First-principles data

crystal  symmetry  case  functional  remark  result
cubic diamond (C)  -  germanium-vacancy complex, global-minimum configuration found for each charge state  DD-r2SCAN  -  lowest eigenvalue of the elastic dipole tensor in charge state -2, with the Fermi level at the VBM (positive for lattice expansion) -17.1 eV; middle of the three eigenvalues of the elastic dipole P, charge state q = -2, Fermi level pinned at the VBM, P > 0 for expansion 33.6 eV; largest principal elastic dipole component, q = -2, Fermi level referenced to and set at the VBM (positive sign for lattice dilation) 33.6 eV
α-quartz SiO2  P3221  F on O's site next to P on Si's site, charge +1, spin 1/2, about C1 symmetry, nucleus: Si with 4 O at 1.59 to 1.68 Å, 2.97 Å from the atom with the most spin, mean of 2 alike  PBEsol on HSE06 geometries  this charge is never the stable one; the isotropic part lacks core polarization  isotropic hyperfine constant a(²⁹Si) 2.28 MHz; ²⁹Si anisotropic HFCC A_aniso (A∥ = A_iso + 2A_aniso) 0.37 MHz
otherwise H-covered Si(001)-2×1, with its top layer of Ge  -  band of the symmetric Ge-B stretch of BH2 bonded to two Ge (one mode per cell) at the reacting site after the step B2H6(g) → BH3* + BH3(g) (at the two atoms of one dimer (bare Ge and bare Ge)), 2.4 nm² cell  r2SCAN+rVV10  not checked against measurements; this method's intensities are noisy on Si and Ge, and weak ones by twofold or more; the product may have lower forms  IR band intensity per simulation cell (electric field along the surface normal) 0.4 km/mol
amorphous Si₃N₄ with 4.3 NH₂ and 4.3 NH per 100 Å² of surface  -  reaction [C5H7O2]* + Ru(EtCp)(NC4H4) → EtCp* + [C5H7O2]Ru(NC4H4) (Ru(EtCp)(NC4H4) = (ethylcyclopentadienyl)(pyrrolyl)ruthenium) at a full inhibitor layer of acetylacetone (enol) (bound by Hacac + NH2* → C5H7O2* + NH3; 3.4 per nm²), 1.16 nm² supercell, gas pressure 10 Pa  transition-state theory on optB88-vdW//r2SCAN+rVV10  not checked against measurements; from a constrained structure, not a true saddle; its edge-sharing tetrahedra may be unusually reactive; one patch of a glass that a learned potential made; the final products' energy is unknown; the slab has a lower form; with estimated vibrations  log10(r_net / s⁻¹) per site at 150 °C, competing reactions neglected -77.6; log10(r_net / s⁻¹) per site at 250 °C, competing reactions neglected -63.1; log10(r_net / s⁻¹) per site at 350 °C, competing reactions neglected -53.3
InGaZnO4  P2/m  Rh on Ga's site, with its cations ordered, net spin 2 μB at charge 0 and 1 μB at charge -1  HISS  -  mass-weighted lattice relaxation ΔQ between the 0 and -1 charge states 3.33 amu^½ Å; maximum atomic displacement between charge states 0 and -1 0.19 Å
perovskite SrTiO₃:La,Al (1 La_Sr + 1 Al_Ti per 4 f.u.)  -  lowest arrangement found, (001) film clamped to the lattice of SrRuO3, space group P1, pseudocubic axes a ≤ b, single domain at 0 K and fixed strain  LDA  the same calculation in r2SCAN+rVV10 missed its lab check; for one orientation of the dopants; the cell is polar, so this may be a frozen ferroelectric's response; r2SCAN+rVV10 missed a lab check of how strain shifts anatase's soft mode; omits the quantum motion that keeps real SrTiO3 non-polar  induced out-of-plane polarisation at a field of 1 MV/cm, in the softer sense 4.63 μC/cm2; dielectric energy storage density under 1 MV/cm perpendicular to the film for the softer field sign 2.32 J/cm³
amorphous In-Ga-Zn oxide (In:Ga:Zn = 3:1:1)  -  In atom (with a share of the trapped electrons; neighbours O at 2.11, 2.24, 2.27 and 2.31 Å; nearest metal In at 2.85 Å; 1.9 Å from the defect) at an O vacancy (charge 0; the missing O was bonded to 4 In; nearest metals In at 1.9 Å, In at 2.0 Å, In at 2.6 Å, In at 2.6 Å and In at 3.6 Å)  r2SCAN ΔSCF  not checked against measurements; a learned potential made the glass  EB(In 3d) − ⟨EB(In 3d, defect-free film)⟩ -0.05 eV
OH-terminated amorphous Al₂O₃ (7.2 OH nm⁻²)  -  reaction O-H* + SiH2Cl2 → O-SiH2Cl* + HCl, 1.11 nm² supercell, gas pressure 10 Pa  transition-state theory on rev-vdW-DF2//r2SCAN+rVV10  this method missed its lab check on sticking probabilities; includes a surface proton's move; one patch of a glass that a learned potential made; other bonds change too; the saddle covers only part of the step; the slab has a lower form  Arrhenius activation energy referenced to the adsorbed state at 250 °C 0.20 eV; base-10 logarithm of the unimolecular rate constant from the adsorbed state in s⁻¹ at 250 °C 10.8
OH-terminated amorphous Ta₂O₅ (4.7 OH nm⁻²)  -  reaction O-H* + Hf(NEtMe)4 → O-Hf(NEtMe)3* + HNEtMe (Hf(NEtMe)4 = tetrakis(ethylmethylamido)hafnium), simulation cell cross-section 1.27 nm²  HSE06-D3(BJ)//r2SCAN+rVV10  not checked against measurements; one patch of a glass that a learned potential made; the slab has a lower form  ΔE_rxn (separated reactants → adsorbed products) -3.11 eV; reaction energy including product desorption, relative to the separated reactants -2.08 eV; energy cost of desorbing the volatile by-product 1.03 eV
SiMe2Cl2 adsorbed on amorphous HfO2 with 6.7 OH per nm²  -  undissociated, 0.84 molecules/nm²  RPBE-D3//r2SCAN+rVV10  not checked against measurements; one small patch, and a learned potential made the glass; at best metastable, as a reacted form is lower in r2SCAN+rVV10; a bond of the surface opens  ΔE_ads (negative means binding) -0.69 eV
BH₂OC(CF₃)(CHC(CF₃)(O)) on Cu(111)  -  -  rev-vdW-DF2  this method missed its lab check; some starts fell apart, so it may be short-lived  binding energy to the surface (negative if bound) -0.20 eV; ΔE_form against gas-phase BH₃, H₂O, CH₄, HF and H₂ 7.98 eV
clean (0001) surface of ruthenium  -  reaction MoCp2H2 → C10H11Mo* + H* (by C-H scission; MoCp2H2 = bis(cyclopentadienyl)dihydridomolybdenum), simulation cell cross-section 1.01 nm²  r2SCAN+rVV10  not checked against measurements  ΔE_rxn (separated reactants → adsorbed products) -4.02 eV
amorphous Ga-Zn oxide (Ga:Zn = 1:2)  -  O atom (neighbours Ga at 1.85 Å (which has 3 O), Ga at 1.86 Å (4 O), Ga at 1.94 Å (4 O); 1.86 Å from the defect) at an O vacancy (charge +1; the missing O was bonded to 3 Ga; nearest metals Ga at 1.6 Å, Ga at 1.9 Å, Ga at 2.4 Å, Zn at 3.5 Å and Zn at 3.7 Å)  LAK on r2SCAN geometries  a learned potential made the glass; this form is never the stable one in HSE06  local s spin magnetization inside the PAW sphere 0.009 electrons; α minus β p-electron population in the atom's PAW sphere 0.068 electrons
Co/Si-terminated CoSi(100) with one Co atom 3.0 Å below the surface replaced by Zn  -  -  RPBE on rescaled rev-vdW-DF2 geometries  the same calculation in rev-vdW-DF2 missed its lab check on pure metals  segregation energy ΔE_seg referenced to a like site 4.3 Å beneath the surface (negative values favour this site) -0.29 eV
gaseous SnF2  -  name: tin difluoride  CCSD(T)//ωB97X-D3(BJ)  not checked against measurements  vertical IP 11.42 eV; ionization energy (adiabatic) 11.16 eV; vertical electron affinity 0.93 eV; adiabatic electron affinity EA_ad 1.05 eV; VDE (anion) 1.19 eV
unimolecular decomposition CuFCl⁻ → F⁻ + CuCl in vacuum  -  -  ωB97M-V//ωB97X-D3(BJ)  not checked against measurements  dissociation energy D_0 3.79 eV